First-principles data

Compound & Symmetry & System & Method & Remark & E_form [eV] \\
\hline
SrCuSi3 & I4mm & Va_Cu^×, 25-atom cell, from the pure elements & DFT (r2SCAN) & - & 1.62 \\
SnPtGe & F-43m & neutral Sn vacancy, 24-atom cell, from the pure elements & rSCAN & doubtful: it includes the strain energy of another functional's geometry & 0.93 \\
ordered HgS0.25Se0.25Te0.5 & I-42m & Va_Hg^×, 32-atom cell, from the pure elements & r2SCAN+D3(BJ) & - & 1.64 \\
Zr3NbAl2C2 & P3m1 & neutral Zr-on-Nb antisite, 32-atom cell, from the pure elements & PET-MAD-S 1.6 (machine-learned potential) & - & -0.53 \\
Mg7In & C2/m & In_i^×, 32-atom cell, Mg-rich & DFT (r2SCAN) & - & 1.76 \\
Ca2Ga7Ge & P-4m2 & Va_Ca^×, 30-atom cell, from the pure elements & hybrid DFT (HSE06) & doubtful: it includes the strain energy of another functional's geometry & 2.03 \\
nickel(II) metavanadate & C2/c & O_i^×, 36-atom cell, from the pure elements & DFT (PBEsol) & - & 0.97 \\
RbHg2InTe4 & I222 & neutral Rb vacancy, 32-atom cell, from the pure elements & DFT (r2SCAN) & doubtful: it includes the strain energy of another functional's geometry & 3.84 \\
B7P4AsSb2 & Cm & neutral B vacancy (site 5 of 7), 28-atom cell, from the pure elements & hybrid DFT (HSE06) & doubtful: it includes the strain energy of another functional's geometry & 2.24 \\
NaZnSO4F & C2/c & Va_Na^×, 32-atom cell, from the pure elements & DFT (LDA) & doubtful: it includes the strain energy of another functional's geometry & 5.41 \\
Ta3Si2 & P4/mbm & Va_Ta^× (6-fold site), 30-atom cell, Si-rich & SCAN+rVV10 & doubtful: it includes the strain energy of another functional's geometry & 1.12 \\
SrMg4Zn & Pmma & Sr_Mg^× (next to 8 Mg, 2 Sr and 2 Zn), 24-atom cell, from the pure elements & PET-OMAD-S (machine-learned potential) & - & 0.54 \\
CoPdNi2 & Cm & Co_Pd^×, 36-atom cell, from the pure elements & SOGGA & doubtful: it includes the strain energy of another functional's geometry & 0.15 \\
Pb2CdTe3 & P-3m1 & Va_Cd^×, 24-atom cell, from the pure elements & DFT (PBEsol) & - & 1.58 \\
Ba3TaSn2O9 & P2/m & neutral O vacancy (site 4 of 4), 30-atom cell, from the pure elements & hybrid DFT (HSE06) & doubtful: it includes the strain energy of another functional's geometry & 2.53 \\
potassium iododichloride & C2/c & Va_I^×, 32-atom cell, from the pure elements & WC & doubtful: it includes the strain energy of another functional's geometry & 1.71 \\